First-principles data

MACE-MPA-0 (machine-learned potential) gives trigonal ordered Mg0.5Zn0.5O (P3m1) (P3m1 ordering, 33% unlike pairs) an E − E(P3m1 order, 17% unlike pairs) of -2.030 meV atom⁻¹.